N2 O8 Sr1 Ti1 in No. 15, -3.6% biaxial strain in the (100) plane / CAM-B3LYP / computed band-gap energy 7.05 eV
Co1 Ga2 O6 in No. 58, no spin / HSEsol / computed band-gap energy 0.00 eV